Computed values

At the r2SCAN+rVV10 level, the etch step *Al + *OH + HF(g) + NH3(g) → *Al-F + H2O(g) + NH3(g) (HF turning OH into H2O, with NH3 as the proton's relay) on AlN(0001) with 0.75 ML OH and 0.25 ML H₂O on the top-layer Al sites (1.00 nm² cell) (remark: not checked against measurements; a better way to the gas may need less; other bonds change too; the polar slab has an unscreened field; the surface is metastable, as it has a lower form) shows an E(both gaseous products desorbed) − E(both adsorbed) of 1.45 eV.

According to RPBE//r2SCAN+rVV10, the etch step *Hf + *NH2 + HCl(g) + H2O(g) → *Hf-Cl + H2O(g) + NH3(g) (HCl turning NH2 into NH3, with H2O as the proton's relay) on aminated monoclinic HfO₂(001) with bridging NH₂ and OH densities of 3.8 and 3.8 nm⁻² (1.06 nm² cell) (remark: not checked against measurements; a better way to the gas may need less; the surface is metastable, as it has a lower form) has an E_des,total (both gaseous products) of 0.33 eV.

At the RPBE//r2SCAN+rVV10 level, the etch step (*O)Si(OH)3 + H2O(g) + H2O(g) → *OH + H2O(g) + Si(OH)4(g) (H2O breaking the last Si-O back bond, with a second H2O as the proton's relay; once the site has reacted with 1 H2O) on (0001) face of alpha-quartz SiO₂ bearing 9.7 geminal silanols per square nanometer (1.44 nm² cell) (remark: not checked against measurements; a better way to the gas may need less) shows an E(both gaseous products desorbed) − E(both adsorbed) of 0.72 eV.